Computed values

formula, space group, system, functional, remark, result
lead selenide, "Fm-3m, cubic", "(111) cleavage, with a stepped cut in a cell of 4.37 × 7.57 Å", PBEsol on rescaled r²SCAN geometries, not checked against measurements; may be of another magnetic state; may depend on the slab's thickness, relaxed work of separation W_sep for the lowest-energy structure found with r2SCAN (both surfaces combined) 0.869 J m⁻²
strontium oxide, "Fm-3m, cubic", "(111) cleavage, cut between atomic planes 1.49 Å apart, with Sr outermost on one side and O on the other", r2SCAN, not checked against measurements; may depend on the slab's thickness, "relaxed cleavage energy (sum over both faces, 1×1 cell) 6.88 J m⁻²; rigid decohesion energy (sum over both surfaces, no relaxation) 7.90 J m⁻²; rigid separation energy per cut bond 1.89 eV"
gallium oxide, "R-3c, rhombohedral", "(0001) cleavage, corundum-type structure, cut between atomic planes 0.60 Å apart, with Ga outermost on both sides", r2SCAN, not checked against measurements, "relaxed cleavage energy (sum over both faces, 1×1 cell) 2.45 J m⁻²; rigid decohesion energy (sum over both surfaces, no relaxation) 5.33 J m⁻²; peak tensile stress in unrelaxed cleavage 38.4 GPa; separation δ at maximum traction 0.53 Å; rigid separation energy per cut bond 1.20 eV"
molybdenum, "Im-3m, cubic", "cleavage along a (100) plane decorated with H interstitials, 5.03 H per nm² or 1 per 2 primitive cells of the plane, neutral cell, cut between atomic planes 1.58 Å apart", r²SCAN+rVV10 on r²SCAN geometries, not checked against measurements; r2SCAN probably overstates the clean faces' magnetism, Griffith work of fracture after relaxation (both fracture surfaces together) 6.34 J m⁻²